## MoCp(CO)2(NO) adsorbed on Mo(110) precovered with 6.8 O per nm², slab area 1.75 × 10⁻¹⁴ cm² per cell
rev-vdW-DF2 results
remark: an adsorbed state may be short-lived
longest C-O bond length within the adsorbate: 1.36 Å
Mo-N bond length within the adsorbate: 1.99 Å
N-O bond length within the adsorbate: 1.45 Å